DFT results

Nb6PtC4 (Cmcm) was studied in DFT (r2SCAN), where its average Bader charge of Nb equals 1.56 e, its average Bader charge of Pt equals -1.85 e and its average Bader charge of C equals -1.88 e. Within r2SCAN+rVV10, Tl3IBr4 (Pmmn) is found to have an average Bader charge of Tl of 0.68 e, an average Bader charge of I of 0.15 e and an average Bader charge of Br of -0.55 e. monocarboaluminate (Ca4Al2(CO3)(OH)12·5H2O) was studied in r2SCAN+rVV10, where its average Bader charge of Ca equals 1.63 e, its average Bader charge of Al equals 2.60 e, its average Bader charge of H equals 0.60 e, its average Bader charge of C equals 2.34 e and its average Bader charge of O equals -1.37 e. the Ba-Ca-Rh-In compound BaCaRh2In4 (Amm2) was studied in DFT (r2SCAN), where its average Bader charge of Ba equals 1.13 e, its average Bader charge of Ca equals 1.39 e, its average Bader charge of Rh equals -1.16 e and its average Bader charge of In equals -0.05 e.